Simulation summary

Calculations on a titanium atom occupying a vanadium lattice site (Ti_V) in trigonal vanadium(IV) telluride [P-3m1] (1 in every 9 substituted) with DFT (LDA) (remark: doubtful) yield a ΔE_sub of -1.33 eV.